Crystal & Theory & Shortest interatomic distance across the interface [Å] & Interface dipole potential [eV] \\
\hline
fcc Ag(111)/hexagonal MoS$_2$(0001) stack & r2SCAN+rVV10 & 2.78 & 0.0515 \\
Fm-3m LaBi(100) on Pbcm TlF(100) & r2SCAN+rVV10 & 2.23 & 0.531 \\